1. 4H-silicon carbide, aluminum interstitial ($\mathrm{Al_{i}}$), 4H phase, in the +3 charge state: r²SCAN distance from Al to C (the 4 nearest C) 1.89 Å, stretching force constant between Al and C (the 4 nearest C) 12.7 eV/Å², distance from Al to Si (the 6 nearest Si) 2.38 Å, stretching force constant between Al and Si (the 6 nearest Si) 9.3 eV/Å²
2. amorphous In-Ga-Zn-O (In:Ga:Zn = 1:1:2), Zn atom (bonded to 5 O at 1.98 to 2.29 Å), no defects, quench #1: r²SCAN (remark: such values missed their lab check; a learned potential made the glass; the sign means little, as η is near 1) quadrupole coupling C_Q of ⁶⁷Zn -18.2 MHz, field-gradient asymmetry η 0.98
3. gas-phase reaction Si(CH3)3(OCH(CH2N(CH3)2)(CH3)) → CH3N(CH3)CH2CHCH2 + Si(CH3)3(OH): ωB97M-V//PBE0-D3(BJ) (remark: not checked against measurements) reaction enthalpy at 298 K 66.9 kJ/mol
4. Al$_{2}$O$_{3}$ film on the As-terminated GaAs(001) substrate, As atom (bonded to 4 Ga at 2.45 to 2.46 Å; 9.4 Å into the GaAs from the interface) in a stack: PBEsol ΔSCF on HSE06 geometries (remark: atoms' shifts narrowly missed their lab check; one small model of the interface) core-level As 3d binding-energy shift (relative to the mean line inside the GaAs) 0.01 eV, initial-state part of the As 3d shift (relative to the mean line inside the GaAs) 0.01 eV, final-state (screening) part of the As 3d shift (relative to the mean line inside the GaAs) 0.00 eV
5. Ce-alloyed polar Pca2₁ HfO$_{2}$ with Ce on 12.5% of cation sites, (001) thin film under 0% biaxial strain, one quasirandom Hf$_{28}$Ce$_{4}$O$_{64}$ supercell: r2SCAN+rVV10 density 10.006 g/cm³, effective polar phonon frequency 294 cm-1
6. aqueous Si–N hydrolysis of the Si(OH)$_{3}$-NH$_{2}$ cluster model of SiN_x with water as the attacking species, 1 further explicit water, in pure water, associative path: DLPNO-CCSD(T)/CBS//B3LYP-D4 plus ωB97M-V/SMD solvation (remark: this method missed its lab check; the change with temperature is unreliable; ωB97M-V's Si-N barriers are far below those from measured etch rates) log10 of the Eyring rate per bond in s⁻¹ (80 °C, in pure water) 0.2, log10 of the Eyring rate per bond in s⁻¹ (160 °C, in pure water) 1.0
7. surface reaction HCl* + O* → OH* + Cl* on the Ru(0001) surface: optB88-vdW//rev-vdW-DF2 (remark: the same calculation in rev-vdW-DF2 missed its lab check; a lower minimum lies just before the saddle; the top lies below the separated reactants or products) activation barrier from the separately adsorbed reactants -0.09 eV
8. clean Si-Co-Si trilayer-terminated CoSi$_{2}$(111), surface Si atom (bonded to 3 Co and 3 Si, and to C of the adsorbate; 0.1 Å below the adsorbate-free surface's top heavy atom) beside intact adsorbed CF3, surface concentration Γ = 0.91 nm⁻²: PBEsol ΔSCF on r2SCAN+rVV10 geometries (remark: its lab check passed, but had no case like this; at best metastable, as a reacted form is lower) core-level Si 2p3/2 binding energy (from the Fermi level, calibrated to one measured line) 99.23 eV, core-level Si 2p3/2 binding-energy shift (relative to the substrate's own line) -0.35 eV
9. Si–Ge bond cleavage in Si(GeH$_{3}$)F$_{2}$-GeH$_{3}$ (a cluster model of SiGe) by F⁻ in aqueous solution, plus 3 explicit H2O, etchant conc. 1 M, proceeding associatively: PBE0-D3(BJ)/SMD//B3LYP-D4 (remark: this method missed its lab check; no saddle was found, so a constrained structure stands in for it; in ωB97M-V/SMD it lies below a neighboring minimum, so is no barrier from that side) Gibbs energy of the third transition state relative to the separated reactants (Si-O forms, 25 °C) 37.1 kJ/mol
10. Sc-doped polar orthorhombic (Pca2_1) Hf$_{0.5}$Zr$_{0.5}$O$_{2}$ with Sc on 6.25% of cation sites, compensating vacancies on 1.56% and uncompensated vacancies on 1.56% of the O sites, zero pressure, single Hf$_{15}$Zr$_{15}$Sc$_{2}$O$_{62}$ SQS realization, lowest switching path found with all atoms free to move independently, 32 f.u.: r2SCAN+rVV10 volume per cation site (at the transition state) 33.38 Å³, theoretical band gap (at the transition state) 1.53 eV
11. C (Fd-3m), W on C's site, in the growth that favours it most, with chemical potentials relative to the elements of -0.46 eV for W and 0.12 eV for C: r2SCAN with HSE06 band edges (remark: not converged with the cell's size; not checked against measurements) formation energy with Fermi level at valence band top (charge +1) 12.75 eV, formation energy with Fermi level at valence band top (charge 0) 14.11 eV, formation energy with Fermi level at valence band top (charge -1) 18.44 eV, formation energy with Fermi level at valence band top (charge -2) 24.13 eV, formation energy with Fermi level in mid gap 14.11 eV
12. the gas-phase ligand exchange B(CH3)3 + Zn(C2H5)2 → B(CH2CH3)(CH3)2 + Zn(C2H5)(CH3): ωB97X-D3(BJ) transition-state entropy at 298 K and 1 bar (relative to the separated reactants, singlet path, step 1 of 2) -202.0 J/(mol K), zero-point contribution to the transition-state enthalpy (relative to the separated reactants, singlet path, step 1 of 2) 10.0 kJ/mol
13. second transition state in the aqueous cleavage of the Si-O bond of Si(OH)-O at a corner of the cage Si4O6, whose other corners bear H (a cluster model of SiO2) by OH⁻, 3 further explicit waters, etchant at 1 mol/L, associative path; at this point: Si-O breaks: B3LYP-D4/C-PCM Si-O distance (bond to the leaving group) 2.168 Å, magnitude of the imaginary frequency 186 cm-1
14. lone W atom on a free-standing graphene membrane with a divacancy, 4 of its perimeter carbon atoms being replaced by O: r2SCAN+rVV10 (remark: this method missed its lab check; a lower state that displaces an atom of the sheet isn't counted) binding energy (at its deepest site, against the free atom, positive if bound) 3.77 eV, energy relative to bulk W (at its deepest site) 4.59 eV, energy relative to an adatom on the pristine sheet (at its deepest site) -3.18 eV
15. reactant complex of the gas-phase oxygen transfer Ni(CO)3 + N2O → NiO(CO)3 + N2, singlet state: PW6B95-D3(BJ)//ωB97X-D3(BJ) (remark: not checked against measurements) enthalpy at 298 K relative to the separated reactants -11.7 kJ/mol
16. gaseous Pd(hfac)2, name: bis(hexafluoroacetylacetonato)palladium: r2SCAN-D4//ωB97X-D3(BJ) (remark: not checked against measurements; an electronic state is unsure) vertical electron affinity 1.87 eV
17. In-Zn-O in the amorphous phase (In:Zn at. ratio 1:3), O atom (bonded to 3 Zn; 3.41 Å from the defect) at an O vacancy (charge 0; the missing O was bonded to 1 In and 3 Zn; nearest metals Zn at 1.7 Å, In at 1.9 Å, Zn at 1.9 Å, Zn at 2.2 Å and Zn at 3.0 Å): HSE06 on r2SCAN geometries (remark: such values missed their lab check; a learned potential made the glass; it may ionize in a larger cell) quadrupole coupling C_Q of ¹⁷O 4.52 MHz
18. gaseous Co(tmeda)(hfac)2, from the crystal with space group P21/c, 4 formula units per primitive cell: r2SCAN on an unrelaxed geometry taken from a crystal energy of the S = 1/2 state relative to the S = 3/2 state 52 kJ/mol, energy of the S = 5/2 state relative to the S = 3/2 state 223 kJ/mol
19. the gas-phase dissociation SiHCl3⁺ → SiHCl2⁺ + Cl: ωB97M-V//ωB97X-D3(BJ) (remark: not checked against measurements) dissociation energy at 0 K 1.17 eV
20. interstitial N at the Σ9 (114)[1-10] symmetric tilt grain boundary in bcc Mo, one N atom per 0.21 nm² of boundary, pulled along its normal at 0 K with the lateral lattice held, 36-site bicrystal 4.5 Å across at its narrowest with boundaries 14 Å apart: r²SCAN (remark: not checked against measurements; usually a few % past an instability) ideal tensile strength (the highest normal stress) 31.6 GPa
21. am-Al$_{2}$O$_{3}$ with 7.2 F per nm² of surface, ligand transfer F* + SiCl4 → Cl* + SiFCl3, which hands Cl to a top Al atom (originally bonded to 2 O and 2 F), surface area of 1.11 nm² per cell: transition-state theory on RPBE//r2SCAN+rVV10 (remark: r2SCAN+rVV10 missed its lab check on barriers; one patch of a glass that a learned potential made; the surface is metastable, as it has a lower form) log10 of the rate of crossing the barrier in s⁻¹ (from the gas at 1 Torr, per free site, 150 °C) -10.4, log10 of the rate of crossing the barrier in s⁻¹ (from the gas at 1 Torr, per free site, 250 °C) -8.3, log10 of the rate of crossing the barrier in s⁻¹ (from the gas at 1 Torr, per free site, 350 °C) -6.8
22. Yb-doped, O-deficient tetragonal ZrO$_{2}$ (P42/nmc) with Yb on 12.5% of cation sites and compensating vacancies on 3.12% of O sites, stress-free, Zr$_{28}$Yb$_{4}$O$_{62}$ SQS supercell, one configuration: r2SCAN+rVV10 density 6.532 g/cm³, effective polar phonon frequency 250 cm-1
23. a-InGaZnO$_{4}$ (low density, 5.24 g/cc), O atom (bonded to 2 In and 1 Zn; 2.39 Å from the defect) at interstitial H (charge +1; as a hydroxyl; nearest metals Ga at 2.3 Å, Zn at 2.6 Å, In at 2.6 Å, Zn at 3.1 Å and Zn at 3.4 Å): LAK on r2SCAN geometries (remark: such values missed their lab check; a learned potential made the glass) quadrupole coupling C_Q of ¹⁷O 1.97 MHz
24. La on Ti's site in a stack of monoclinic HfO2(001) between Ti3AlC(001) electrodes, in the electrode's outer plane at interface 1, at a site bonded to 4 Al + 1 C + 1 O, 7.5×10¹³ per cm²: LAK (remark: one site in one model; only its sign was checked against measurements) shift of the electron barrier (positive if the effective work function rises) 0.11 eV
25. gas-phase DEA reaction CdBr$_{2}$ + e⁻ → CdBr + Br⁻: ωB97M-V//ωB97X-D3(BJ) (remark: not checked against measurements) thermochemical threshold energy at 0 K 0.19 eV
26. α-germanium, aluminum-hydrogen pair ($\mathrm{Al_{Ge}}$–$\mathrm{H_{i}}$), experimental lattice constants, q = 0: r²SCAN (remark: such values missed their lab check; one k-point can split like atoms by about 0.3 eV) initial-state Ge 2p binding-energy shift from the perfect crystal (one atom 4.3 Å from the defect's centre) -0.08 eV, initial-state Ge 2p binding-energy shift from the perfect crystal (one atom 4.4 Å from the defect's centre, the lower in value of 2 sorts there) -0.05 eV, initial-state Ge 2p binding-energy shift from the perfect crystal (mean over 2 atoms 4.4 Å from the defect's centre, the higher in value of 2 sorts there) 0.05 eV, initial-state Ge 2p binding-energy shift from the perfect crystal (one atom 4.5 Å from the defect's centre) -0.05 eV, initial-state Ge 2p binding-energy shift from the perfect crystal (one atom 5.8 Å from the defect's centre) 0.06 eV
27. amorphous In-Ga-Zn-O (In:Ga:Zn = 1:3:6), In atom (neighbours O at 2.06, 2.14, 2.16, 2.18 and 2.25 Å; nearest metal Zn at 3.04 Å; 5.19 Å from the defect) at an O vacancy holding one H (charge 0; as H on metal; the missing O was bonded to 1 Ga and 3 Zn; nearest metals Zn at 1.6 Å, Zn at 1.7 Å, Zn at 1.8 Å, Zn at 3.5 Å and Zn at 3.5 Å): r²SCAN (remark: a learned potential made the glass; this form is never the stable one in HSE06) net s spin on the atom (in its PAW sphere) 0.002 electrons, net p spin on the atom (in its PAW sphere) 0.001 electrons, net d spin on the atom (in its PAW sphere) 0.001 electrons
28. calcium-doped Hf$_{0.25}$Zr$_{0.75}$O$_{2}$ in the polar Pca2_1 phase, Ca on 3.12% of cation sites with compensating V_O on 1.56% of O sites, stress-free, Zr$_{24}$Hf$_{7}$CaO$_{63}$ SQS supercell, one configuration: HSE (remark: not checked against measurements) lattice constant a 5.265 Å, lattice constant b 5.056 Å, lattice constant c 5.097 Å
29. L12 Al3Li(111) with a flat, clean surface, primitive in-plane cell: LAK + Boltzmann transport (remark: the same calculation in r2SCAN missed its lab check on pure metals) diffuseness 1 - p of electron scattering (share of drift momentum lost, 0 if specular) 0.686, added resistivity times thickness per surface of a thick film 10.12 μΩ cm nm, diffuseness 1 - p of electron scattering (share of drift momentum lost, 0 if specular) (before relaxation) 0.684, added resistivity times thickness per surface of a thick film (if it were fully diffuse) 14.74 μΩ cm nm
30. rock salt GaN with Er on 41.7% of the cation sites, stress-free, one quasi-random Ga28Er20N48 cell: r²SCAN (remark: not checked against measurements) lattice constant a 4.599 Å
31. AuGa$_{2}$ (#225), r2SCAN-optimized geometry: r2SCAN+SOC product ρλ of resistivity and mean free path (constant mean free path) 11.2 ×10⁻¹⁶ Ω m²
32. reaction Ir(hfac)(CO)* → Ir(hfac)* + CO* on Ir(211), hfac: hexafluoroacetylacetonate: harmonic transition-state theory on r2SCAN+rVV10//rev-vdW-DF2 (remark: the same calculation in rev-vdW-DF2 missed its lab check on barriers) log10 of the forward rate constant in s⁻¹ (200 °C) 10.7, log10 of the forward rate constant in s⁻¹ (300 °C) 11.2, log10 of the forward rate constant in s⁻¹ (400 °C) 11.6, log10 of the backward rate constant in s⁻¹ (300 °C, per site at unit coverages) 6.9